Computed values

Q: What does r2SCAN+rVV10 give for a substrate-free HfO2 film with a thickness of 6 cation layers, cut parallel to the (100) plane of the polar Pca21 crystal (polar axis c, 1×2 cell, bare, doped with 1 Y for Hf and 1 interstitial H per 51 Å² cell, dopants in the middle layers) (remark: not checked against measurements; the doped film is only metastable)?
A: The ECN_av(Y) is 6.7, the mean Y bond distance is 2.271 Å, the mean Y Bader charge is 2.25 e, the min. Y–H dist. is 2.55 Å and the average bond vector change in regions remote from the dopants is 0.05 Å.